Calculations on a neutral Se vacancy in a sheet of HfSeTe (36-atom cell, from the pure elements) with PET-MAD-S 1.6 (machine-learned potential) yield a formation energy of 3.38 eV.
With DFT (PBE), we obtain for a V_S^{0} center (site 2 of 2) in NaS (space group #157) (36-atom cell, S-rich) a formation energy of 0.56 eV.